Calculated properties

a mean-field microkinetic model on rev-vdW-DF2 (worse than guessing on published processes) predicts that thermal ALD of TiSi2 on Si/Ti-terminated C54-TiSi2(131) (axes a < b < c) from Ti(N(CH3)2)2Cl2, then Si2H6 (doses: 10 Pa for 2 s then 100 Pa for 10 s, with 5 s purges) (remark: this model missed its lab check; growth from the precursor alone may be false; the model has no sink for the precursor's carbon, so any that stays limits growth; saturation is unsure, as dense layers rebuild the surface; no growth of TiSi2, with solid C favoured; that may be false, as this functional puts deposition too far uphill; not yet steady) has a net Si GPC at 400 °C of 0.10 atoms/nm² and a net Ti GPC at 400 °C of 0.050 atoms/nm².